DFT results

an isolated pair of neutral Ar and Fe atoms, lowest electronic state found; scalar-relativistic r2SCAN; energy of the next electron configuration found above the lowest (2.6 Å apart) 0.13 eV; energy of the next electron configuration found above the lowest (2.8 Å apart) 0.13 eV; energy of the next electron configuration found above the lowest (3 Å apart) 0.11 eV
Al (Fm-3m, No. 225), B interstitial (B_i), B in its ground-state site, adjacent to 6 Al, reference state: alpha-rhombohedral boron; r2SCAN+rVV10 on rescaled r2SCAN geometries (remark: the same calculation in r2SCAN missed its lab check on heats of solution); solution energy (without zero-point energy) 1.54 eV
wurtzite AlN co-doped with Zn (8.33% of cation sites) and Ge (8.33% of cation sites), stress-free, Al40Zn4Ge4N48 SQS supercell, one configuration; HSE06 hybrid DFT (remark: the same calculation in r2SCAN+rVV10 missed its lab check); electromechanical coupling kt² 5.8 %
surface reaction MoF2(ads) + H(ads) → MoF(ads) + HF(ads) on Mo(111); harmonic transition-state theory on rev-vdW-DF2 (remark: this method missed its lab check on barriers); log10 of the forward rate constant in s⁻¹ (200 °C, per site at unit coverages) -4.1; log10 of the forward rate constant in s⁻¹ (300 °C, per site at unit coverages) -1.0; log10 of the forward rate constant in s⁻¹ (400 °C, per site at unit coverages) 1.2; log10 of the backward rate constant in s⁻¹ (300 °C, per site at unit coverages) 12.8
bare ruthenium(0001), reaction HfCp(NMe2)3 → C11H22HfN3* + H* (by C-H scission; HfCp(NMe2)3 = (cyclopentadienyl)tris(dimethylamido)hafnium) at a full inhibitor layer of 1,2,4-triazole (bound by triazole → C2H3N3*; 3.8 per nm²), less one molecule per cell,, 1.57 nm² surface unit cell, gas-phase pressure of 10 Pa; transition-state theory on rev-vdW-DF2//r2SCAN+rVV10 (remark: not checked against measurements; assumes that the H is carried off; with estimated vibrations); log10 of the net rate per site in s⁻¹, ignoring competing reactions (150 °C) -3.9; log10 of the net rate per site in s⁻¹, ignoring competing reactions (250 °C) -4.5; log10 of the net rate per site in s⁻¹, ignoring competing reactions (350 °C) -4.8
gaseous Nb(NtBu)H3, name: (tert-butylimido)trihydridoniobium; ωB97X-D3(BJ); Hirshfeld charge on the Nb atom 0.69 e; Hirshfeld charge on the tert-butylimido ligand -0.16 e; Hirshfeld charge on each lone H on the central Nb -0.18 e
solid Ti(C5H5)2(CH3Se)2 (CH3Se has SMILES C[Se-]), molecular lattice, space group P41212, primitive-cell Z = 4; r2SCAN+rVV10//rev-vdW-DF2 (remark: the same calculation in rev-vdW-DF2 missed its lab check on differences between like compounds); static sublimation energy (no vibrations) 127.4 kJ/mol; sublimation enthalpy at 298 K 122.9 kJ/mol
wurtzite AlN co-doped with B (16.7% of cation sites) and Gd (16.7% of cation sites), stress-free, Al32B8Gd8N48 SQS supercell, one configuration, monodomain; HSE06 hybrid DFT (remark: not checked against measurements); piezoelectric constant e33 1.66 C/m²; piezoelectric constant e31 -0.43 C/m²; piezoelectric constant e15 -0.38 C/m²; piezoelectric constant e31,f of a clamped film -1.10 C/m²